DFT results

Crystal & Space group & Method & Result \\
\hline
Al₃Ni₄Hf & P4/mmm, No. 123 & DFT-r2SCAN & volume 12.9 Å³/atom \\
Hf2AgNi & Amm2 & SevenNet-0 (machine-learned potential) & lowest optical phonon at the zone centre (negative if imaginary) 76.18 cm⁻¹ \\